First-principles data

According to ωB97M-V/SMD//B3LYP-D4 with no outer waters, [Si(C9H6NO)(OH)4]⁻(aq) (trigonal bipyramidal, singlet, ligand bound by 1 phenolic O; ligand, in any protonation state: 8-hydroxyquinolinate) has an intrinsic atomic orbital partial charge on silicon of 1.86 e, an intrinsic atomic orbital charge on the 8-hydroxyquinolinate ligand of -0.65 e, a mean partial charge per coordinated hydroxide in the intrinsic atomic orbital basis of -0.55 e and an IAO charge on the most positive H of 0.398 e.